| compound | space group | case | functional | result |
|---|---|---|---|---|
| gadolinium nickel aluminum boride (GdNi₃AlB) | P6/mmm | (112̄2)-oriented surface | r2SCAN | adsorption energy of COOH by r2SCAN -2.27 eV; adsorption energy of HCOO by r2SCAN -3.07 eV; adsorption energy of COOH less that of HCOO by r2SCAN 0.801 eV |
| calcium scandium tantalum oxide (Ca₂ScTaO₆) | P2₁/c | - | r2SCAN | formation energy -3.50 eV/atom |